Simulation summary

## CaMg5As4 (P-3m1), (10-10) surface plane, top layer a half-occupied layer of Mg2As2, then a half-occupied layer of Mg2As2 and CaMg
r2SCAN results
outer atoms move out from slab middle (Mg): -0.43 Å
outer atoms move out from slab middle (As): -0.34 Å